Calculated properties

monoclinic RuCoLa$_2$O$_6$(010) (space group P2$_1$/c), slab thickness = 8.6 Å by GGA-PBE => calculated band gap 0.00 eV